First-principles data

According to r2SCAN+D3(BJ)-ATM, Cs2LiTlCl6 (space group Fm-3m) (+1.5% biaxial strain in the (001) plane) has a lowest optical phonon at the zone centre (negative if imaginary) of 43.69 cm⁻¹, a mean electronic relative permittivity of 3.192 and a long-wavelength refractive index (mean over directions) of 1.787.
According to GGA-PBEsol, VCu2 (space group Cmcm) has a lowest optical phonon at the zone centre (negative if imaginary) of 83.43 cm⁻¹.
At the r²SCAN level, GeSi10C (space group P3m1) (-3% biaxial strain in the (0001) plane, other dimensions held) shows a lowest optical phonon at the zone centre (negative if imaginary) of 68.41 cm⁻¹.
According to optPBE-vdW, RuPtO4 (space group Cmmm) (at p = 2 GPa) has a lowest optical phonon at the zone centre (negative if imaginary) of -51.67 cm⁻¹.
At the HSE06 level, B2 CoFe ((110) plane strained biaxially by -1.2%) shows a lowest optical phonon at the zone centre (negative if imaginary) of 274.9 cm⁻¹.
According to HSE06, La3AlC (space group Pm-3m) has a lowest optical phonon at the zone centre (negative if imaginary) of -303.3 cm⁻¹.
According to GGA-PBEsol, RbAuS (space group Cmcm) has a lowest optical phonon at the zone centre (negative if imaginary) of 31.26 cm⁻¹.
At the r2SCAN+D3(BJ) level, Hf2TaSe4Te2 (space group P3m1) shows a lowest optical phonon at the zone centre (negative if imaginary) of 17.75 cm⁻¹.
According to SevenNet-0 (machine-learned potential), VWPd2 (space group Cmmm) has a lowest optical phonon at the zone centre (negative if imaginary) of -119.0 cm⁻¹.
At the PET-MAD-S 1.6 (machine-learned potential) level, ZnHg3SeTe3 (space group R3m) shows a lowest optical phonon at the zone centre (negative if imaginary) of 24.48 cm⁻¹, a mean lattice thermal conductivity at 300 K of 0.848 W/(m K), a lattice thermal conductivity across the c axis at 300 K of 0.853 W/(m K), a lattice thermal conductivity along the c axis at 300 K of 0.838 W/(m K) and a mean lattice thermal conductivity at 300 K with a single isotope of each element of 0.849 W/(m K).
At the HSE06 level, NbRu2Pt (space group P4/mmm) (+1.12% [100]/[001] shear strain) shows a lowest optical phonon at the zone centre (negative if imaginary) of 120.2 cm⁻¹.
According to GGA-PBEsol, MnGaGe (space group P4/nmm) (ε_[100] = -0.8%, uniaxial) has a lowest optical phonon at the zone centre (negative if imaginary) of 96.61 cm⁻¹.